First-principles data

Ra2LaFeO6 (Fm-3m) by HSE06 (remark: not the ground state) -> lowest optical phonon frequency at Γ (imaginary shown as negative) 86.03 1/cm
MgY<sub>2</sub>Cu (P4/mmm, No. 123) by PBEsol -> atomic volume 23.5 Å^3/atom
Na<sub>2</sub>ZnSnCl<sub>6</sub> (R3, No. 146) by LDA -> conduction-band effective mass 0.73 m_e
W3Mo3Ru2 (P-4m2) by SOGGA -> computed band gap E<sub>g</sub> 0.00 eV
Zn<sub>5</sub>S<sub>2</sub>SeTe<sub>2</sub> (I-4m2, No. 119) by Stillinger-Weber (force field) -> isotropic shear modulus μ (Hill approximation) 33.14 GPa, modulus of elasticity (Hill average) 88.11 GPa, elastic tensor component C<sub>11</sub> 153.8 GPa, elastic tensor component C<sub>12</sub> 56.78 GPa, elastic tensor component C<sub>13</sub> 65.48 GPa, elastic tensor component C<sub>33</sub> 102.5 GPa
Ti<sub>2</sub>NAs (P6<sub>3</sub>/mmc, No. 194), on the lattice of Ti2NP by PBEsol -> density of electronic states g(E) within roughly 0.2 eV on either side of the Fermi level 0.322 states/eV per atom
SnMoO<sub>4</sub> (I4<sub>1</sub>md, No. 109) by PBEsol (remark: not the ground state) -> transverse acoustic velocity v<sub>T</sub> in polycrystalline form 3.707 km/s, θ<sub>D</sub> from elastic constants 543.5 K
CsAg<sub>3</sub>Br<sub>4</sub> (Pm-3m, No. 221) by r2SCAN -> enthalpy of formation -0.67 eV/atom
Al<sub>4</sub>GeSb<sub>2</sub>Te (I-42m, No. 121) by PBEsol -> elastic tensor component C<sub>33</sub> 81.00 GPa, elastic tensor component C<sub>44</sub> 36.62 GPa, highest Γ-point phonon frequency of the simulation cell 354.5 1/cm, Poisson's ratio (Hill) 0.273, polycrystalline longitudinal sound velocity 4.728 km/s, transverse acoustic velocity v<sub>T</sub> in polycrystalline form 2.644 km/s
Ta<sub>2</sub>V<sub>3</sub>Re (R-3m, No. 166) by HSE12s -> density of electronic states g(E) within roughly 0.2 eV on either side of the Fermi level 0.336 states/eV per atom
MgBiSbF<sub>12</sub> (P1, No. 1), +1.5% biaxial strain in the (001) plane by rVV10 (remark: without LO-TO splitting) -> ω<sub>max</sub>(Γ) 636 1/cm
Zr<sub>2</sub>RuRh (Fm-3m, No. 225) by PET-OMat-S (machine-learned potential) -> enthalpy of formation -0.70 eV/atom
Mo3Ru (P4/mmm) by HSE06 -> density of electronic states g(E) within roughly 0.2 eV on either side of the Fermi level 0.920 states/eV per atom, average v<sub>F</sub> 4.774 10⁵ m/s
MgHfF<sub>6</sub> (C2/m, No. 12) by PBEsol -> atomic volume 15.8 Å^3/atom
ordered Hg<sub>0.8</sub>Zn<sub>0.2</sub>S (I-4m2, No. 119) by SevenNet-0 (machine-learned potential) -> bulk modulus K 51 GPa
KBaBi (F-43m, No. 216) by AFQMC -> E<sub>coh</sub> per atom 2.641 eV/atom
Cs<sub>2</sub>SrSn<sub>2</sub>Se<sub>2</sub>S<sub>2</sub> (C2/m, No. 12) by PET-MAD-S 1.6+D3(BJ) (machine-learned potential) -> enthalpy of formation -1.32 eV/atom
SnZrSe<sub>3</sub>Te (P3m1, No. 156) by r2SCAN+rVV10 -> atomic volume 27.3 Å^3/atom
BaZnO2 (P3121), -3% uniaxial strain along [1-100] by PBEsol (remark: without LO-TO splitting) -> ω<sub>max</sub>(Γ) 632 1/cm
SrZrP2O8 (C2/m) by HSE06 -> lowest optical phonon frequency at Γ (imaginary shown as negative) -27.53 1/cm
Rb<sub>2</sub>NaTlI<sub>4</sub> (P2/m, No. 10) by HSE06 -> average distance from the Na site to its 6 nearest neighbors 3.399 angstrom
Sr<sub>2</sub>PdPtCd<sub>6</sub> (Amm2, No. 38) by optB88-vdW (remark: doubtful) -> density of electronic states g(E) within roughly 0.2 eV on either side of the Fermi level 0.500 states/eV per atom
Ga<sub>2</sub>AlN<sub>2</sub>As (P3m1, No. 156), at 4 GPa by LDA -> density of electronic states g(E) within roughly 0.4 eV on either side of the Fermi level 0.142 states/eV per atom
BeS (P4<sub>2</sub>/mnm, No. 136), +1.5% biaxial strain in the (001) plane by PBEsol (remark: without LO-TO splitting) -> ω<sub>max</sub>(Γ) 618 1/cm
ordered Rb<sub>0.5</sub>Li<sub>0.5</sub>Br (P4/nmm, No. 129) by PBEsol (remark: doubtful) -> reciprocal of the direction-averaged inverse hole effective mass 0.783 m_e
RuPtO4 (Cmmm), +1.2% biaxial strain in the (001) plane by r2SCAN -> atomic volume 10.8 Å^3/atom
Ga<sub>4</sub>CN<sub>2</sub>O (I-42m, No. 121), on the lattice of Al4CN2O by r2SCAN (remark: without LO-TO splitting) -> ω<sub>max</sub>(Γ) 860 1/cm
Nb4Au3 (P6/mmm) by mTASK -> density of electronic states g(E) within roughly 0.4 eV on either side of the Fermi level 0.809 states/eV per atom
O1-NiO<sub>2</sub> (P-3m1, No. 164), -0.75% uniaxial strain along [1-100] by PET-MAD-S 1.6+D3(BJ) (machine-learned potential) -> ΔE vs. the undeformed cell 0.523 meV per atom, uniaxial normal stress (compression negative) -2.331 GPa
Cu<sub>4</sub>Ni<sub>2</sub>Sn<sub>3</sub>Sb<sub>3</sub> (R32, No. 155) by optB88-vdW -> density of electronic states g(E) within roughly 0.4 eV on either side of the Fermi level 0.409 states/eV per atom
Sr<sub>2</sub>AgP (R-3m, No. 166) by r2SCAN (remark: without LO-TO splitting) -> ω<sub>max</sub>(Γ) 215 1/cm
K3ClBr2 (P-3m1), at 1.5 GPa by r2SCAN+D4 -> lowest optical phonon frequency at Γ (imaginary shown as negative) 69.73 1/cm, mean clamped-ion dielectric constant 2.480, n<sub>avg</sub> (long-wavelength limit, mean over directions) 1.575, birefringence n<sub>∥</sub> − n<sub>⊥</sub> relative to the optic axis -0.002